Computed values

With r2SCAN+D3(BJ), we obtain for GaAg2Ca4(10-11) [#166] (4.4 Å film) a work function of 2.47 eV.